Calculated properties

When the aqueous conversion of [Co(SO4)(OH)(H2O)4] (octahedral, singlet, ligand bound by 1 sulfuryl O) to [Co(SO4)(OH)(H2O)3] (octahedral, singlet, ligand bound by 2 sulfuryl O) (balanced by liquid water; ligand, in any protonation state: sulfate) is calculated with r2SCAN-D4/SMD//B3LYP-D4 with no outer waters (remark: not checked against measurements), the standard free energy change ΔG° at 25 °C is 9.2 kJ mol⁻¹.
When the aqueous conversion of [Sn(C2H8N2)(C2H9N2)(OH)]²⁺ (distorted seesaw, singlet, ligand bound by 3 amine N, protonated at amine N) to [Sn(C2H8N2)2]²⁺ (seesaw, singlet, ligand bound by 4 amine N) (balanced by liquid water; ligand, in any protonation state: ethylenediamine) is calculated with PBE0-D3(BJ)/SMD//B3LYP-D4 with no outer waters (remark: not checked against measurements), the standard free energy change ΔG° at 25 °C is -18.3 kJ mol⁻¹.
We ran ωB97M-V/SMD//B3LYP-D4 with no outer waters on the aqueous conversion of [Fe(C5H8NO4)(OH)(H2O)3]⁺ (octahedral, sextet, ligand bound by 1 amine N and 1 carboxyl O, protonated at carboxyl O) to [Fe(C5H8NO4)(OH)(H2O)4]⁺ (octahedral, sextet, ligand bound by 1 carboxyl O, protonated at amine N) (balanced by liquid water; ligand, in any protonation state: L-glutamate) (remark: not checked against measurements) and found that its standard free energy change ΔG° at 25 °C is 11.9 kJ mol⁻¹.
We ran r2SCAN-D4/SMD//B3LYP-D4 with no outer waters on the aqueous conversion of [In(C10H13N2O8)(H2O)] (capped trigonal prismatic, singlet, ligand bound by 2 amine N and 4 carboxyl O, protonated at carboxyl O) to [In(C10H13N2O8)(H2O)2] (capped octahedral, singlet, ligand bound by 2 amine N and 3 carboxyl O, protonated at carboxyl O) (balanced by liquid water; ligand, in any protonation state: ethylenediaminetetraacetate) (remark: not checked against measurements) and found that its standard free energy change ΔG° at 25 °C is 14.7 kJ mol⁻¹.
We ran LC-ωPBE-D3(BJ)/SMD//B3LYP-D4 with no outer waters on the aqueous conversion of [Y(C6H4O2)2(H2O)4]⁻ (square antiprismatic, singlet, ligand bound by 4 phenolic O) to [Y(C6H4O2)2(H2O)3]⁻ (pentagonal bipyramidal, singlet, ligand bound by 4 phenolic O) (balanced by liquid water; ligand, in any protonation state: catecholate) (remark: not checked against measurements) and found that its standard free energy change ΔG° at 25 °C is -14.4 kJ mol⁻¹.
We ran PBE0-D3(BJ)/SMD//B3LYP-D4 with no outer waters on the aqueous conversion of [TaO(C2H4NO2)(OH)3]⁻ (distorted octahedral, singlet, ligand bound by 1 O on N and 1 carbonyl O, protonated at amide N) to [Ta(C2H4NO2)(OH)5]⁻ (pentagonal bipyramidal, singlet, ligand bound by 1 O on N and 1 carbonyl O, protonated at amide N) (balanced by liquid water; ligand, in any protonation state: acetohydroxamate) (remark: not checked against measurements) and found that its standard free energy change ΔG° at 25 °C is 33.5 kJ mol⁻¹.
We ran ωB97M-V/SMD//B3LYP-D4 with 12 explicit outer waters and a learned potential's vibrations on the aqueous conversion of [Ba(C2O4)(OH)(H2O)6]⁻ (dodecahedral, singlet, ligand bound by 1 carboxyl O) to [Ba(C2O4)(OH)(H2O)7]⁻ (capped square antiprismatic, singlet, ligand bound by 1 carboxyl O) (balanced by liquid water; ligand, in any protonation state: oxalate) (remark: not checked against measurements; unsure by about 10 kJ/mol) and found that its standard free energy change ΔG° at 25 °C is 4.0 kJ mol⁻¹.
When the aqueous conversion of [Mn(NH3)5(H2O)]³⁺ (octahedral, quintet) to [Mn(NH3)5]³⁺ (square pyramidal, quintet) (water gained or lost referenced to the liquid) is calculated with LC-ωPBE-D3(BJ)/SMD//B3LYP-D4 with no outer waters (remark: not checked against measurements), the standard free energy change ΔG° at 25 °C is 19.3 kJ mol⁻¹.